anosovite-type Ta3N5, (001) facet, half a layer of TaN termination above N by r2SCAN -> outer atoms move out from slab middle (Ta) -0.26 Å, outer atoms move out from slab middle (N) 0.15 Å
Zn2Ge3O8 (#12), (100) facet, Zn termination above 4 O by r2SCAN -> outer atoms move out from slab middle (Zn) -0.59 Å